First-principles data

Zn2AsI [P-6m2], P = 0.5 GPa by r2SCAN -> density of states at the Fermi energy 0.168 states/eV per atom, mean Fermi velocity ⟨vF⟩ 5.418 10⁵ m/s
Zr6BiSb [P-6m2], lattice parameters set to Ti6BiSb values by PBE -> average distance from each atom to its closest neighbor 2.938 angstrom, mean bond length between the Zr site and its 12 nearest neighbours 2.954 angstrom
CuNi2AuSn2 [P-3m1] by LDA (remark: doubtful: it includes the strain energy of another functional's geometry) -> formation energy from the elements -0.1 eV/atom
GeSiC2 [R3m], on the lattice of SnSiC2 by PBEsol -> lowest ω_opt(Γ) (< 0 if imaginary) 201.4 cm-1
SrCaFeBiO6 [F-43m] by vdW-DF-cx -> magnetic moment per atom 0.3 μB/atom
MnFe3B4 [Pm] by MACE-MPA-0 (machine-learned potential) -> formation energy from the elements -0.4 eV/atom
TiSn2S2Se4 [P3m1], +1% [11-20] uniaxial strain by LDA -> elastic strain energy 0.786 meV atom⁻¹, σ_uniaxial (tensile > 0) 1.103 GPa
TaNbC2 [Cm], -0.5% [001] uniaxial strain by PBEsol -> average volume per atom 11 Å3/atom